Computed values

formula & symmetry & system & method & remark & result \\
\hline
beta-YPS & C2/m, No. 12 & O 1s & HSE & - & binding energy EB (E_VBM = 0) 527.05 eV \\
ordered W0.25Mo0.75S2 & P-6m2, No. 187 & electron carriers & r²SCAN + SOC & The undoped crystal's own electrons and holes change the coefficient by 10 μV/K or more up to 10¹⁸ per cm³ at 900 K, and the second set's often at heavier doping and lower temperature too. Those values hang on the gap, and on giving electrons and holes the same relaxation time. r2SCAN usually makes a gap too narrow & peak thermoelectric power factor per relaxation time at 300 K 27 ×10¹⁰ W/(m K² s); peak thermoelectric power factor per relaxation time at 600 K 56 ×10¹⁰ W/(m K² s); peak thermoelectric power factor per relaxation time at 900 K 80 ×10¹⁰ W/(m K² s) \\
Ca2P2S6 & P21/c & electrons & HSE06 + SOC & - & Seebeck coefficient (1e+18 cm⁻³ doping, 900 K) -777 μV/K; Seebeck coefficient (1e+19 cm⁻³ doping, 900 K) -579 μV/K; Seebeck coefficient (1e+20 cm⁻³ doping, 900 K) -381 μV/K; Seebeck coefficient (1e+21 cm⁻³ doping, 900 K) -187 μV/K \\
Cs2Sr2BiSb & P4mm & at 300 K & r²SCAN+rVV10 & - & κL,a 1.0 W/mK; lattice contribution to the b-axis thermal conductivity 1.0 W/mK; lattice thermal conductivity κl in the c direction 0.59 W/mK \\
ordered ZrTe0.5S1.5 & C2/m, No. 12 & electron carriers & r²SCAN + SOC & The undoped crystal's own electrons and holes change the coefficient by 10 μV/K or more up to 10¹⁹ per cm³ at 300 K, up to 10²⁰ at 600 K and up to 10²¹ at 900 K, and the second set's often at heavier doping and lower temperature too. Those values, of which some even have their sign reversed, hang on the gap, and on giving electrons and holes the same relaxation time. r2SCAN usually makes a gap too narrow. HSE06 gives these bands a gap of 0.39 eV & Seebeck coefficient (1e+18 cm⁻³ doping, 900 K) 59 μV/K; Seebeck coefficient (1e+19 cm⁻³ doping, 900 K) 53 μV/K; Seebeck coefficient (1e+20 cm⁻³ doping, 900 K) -24 μV/K; Seebeck coefficient (1e+21 cm⁻³ doping, 900 K) -150 μV/K \\
Pb2MnV2O9H & P2_1/m, No. 11 & - & r²SCAN+U and HSE06 & has imaginary modes & optical permittivity ε_opt 4.68; optical refractive index 2.16; linear birefringence 0.149; optical reflectivity at photon energies below Eg 0.135; high-frequency polarizability α∞ 25.6 Å³ per formula unit; ωLO,max 3105 cm^-1 \\
Ca2BO3Cl & P2_1/c, No. 14 & electron carriers & r²SCAN + SOC & - & Seebeck coefficient (1e+18 cm⁻³ doping, 300 K) -404 μV/K; Seebeck coefficient (1e+19 cm⁻³ doping, 300 K) -214 μV/K; Seebeck coefficient (1e+20 cm⁻³ doping, 300 K) -71 μV/K; Seebeck coefficient (1e+21 cm⁻³ doping, 300 K) -37 μV/K \\
NiLa6Ge2S14 & P3, No. 143 & - & r²SCAN & - & isochoric specific heat capacity (298 K) 0.354 kJ/(kg K) \\
CdY2Ge2 & P4/mbm, No. 127 & - & r²SCAN + SOC & The undoped crystal's own electrons and holes change the coefficient by 10 μV/K or more up to 10²¹ per cm³ at 300 K, up to 10²¹ at 600 K and up to 10²¹ at 900 K, and the second set's often at heavier doping and lower temperature too. Those values, of which some even have their sign reversed, hang on the overlap, and on giving electrons and holes the same relaxation time. r2SCAN can close a real gap. HSE06 gives these bands no gap & intrinsic Seebeck coefficient along the a axis at 300 K 7 μV/K; intrinsic Seebeck coefficient along the a axis at 600 K 16 μV/K; intrinsic Seebeck coefficient along the a axis at 900 K 26 μV/K; intrinsic Seebeck coefficient along the c axis at 300 K -12 μV/K; intrinsic Seebeck coefficient along the c axis at 600 K -18 μV/K; intrinsic Seebeck coefficient along the c axis at 900 K -22 μV/K \\
orthorhombic TNSe & - & - & r²SCAN+rVV10 & - & mean atomic volume 22.1 Å^3/atom \\
Al2MgSiN4 & I-42m, No. 121 & holes in the valence band & r²SCAN + SOC & - & Seebeck coefficient (1e+18 cm⁻³ doping, 900 K) 874 μV/K; Seebeck coefficient (1e+19 cm⁻³ doping, 900 K) 676 μV/K; Seebeck coefficient (1e+20 cm⁻³ doping, 900 K) 477 μV/K; Seebeck coefficient (1e+21 cm⁻³ doping, 900 K) 280 μV/K \\
pyroxene NiCaGe2O6 & - & T/K = 600 & r²SCAN+U & - & lattice thermal conductivity (kL) 3.1 W/mK; monoisotopic lattice thermal conductivity 3.1 W/mK; κph with boundary scattering for 100 nm grains 2.7 W/mK; phonon thermal diffusivity 0.96 mm²/s; volumetric specific heat at constant volume 3.21 MJ/(m³ K); anharmonic linewidth/frequency (heat-capacity-weighted, %) 4.1 \\
Ti3GaC2 & P63/mmc & electrons & HSE06 + SOC & - & Seebeck coefficient (1e+18 cm⁻³ doping, 600 K) 15 μV/K; Seebeck coefficient (1e+19 cm⁻³ doping, 600 K) 15 μV/K; Seebeck coefficient (1e+20 cm⁻³ doping, 600 K) 15 μV/K; Seebeck coefficient (1e+21 cm⁻³ doping, 600 K) 14 μV/K \\
Au2CaF8 & P4/mcc, No. 124 & - & r²SCAN & - & ωLO,max 642 cm^-1 \\
HfMn2Sr3O9 & P-3m1, No. 164 & - & r²SCAN+U & has imaginary modes; without LO-TO splitting & highest phonon wavenumber at q = 0 (without LO–TO splitting) 849 cm^-1 \\
Mn2Al3 & P4132 & - & r²SCAN & - & largest phonon frequency in the Brillouin zone 374 cm^-1; first moment of the normalized phonon density of states 237 cm^-1; Debye temperature from the mean phonon frequency 455 K; largest frequency gap in the phonon band structure 0 cm^-1; zero-point vibrational energy (ZPVE) 44.1 meV atom⁻¹; isochoric specific heat capacity (298 K) 0.582 kJ/(kg K) \\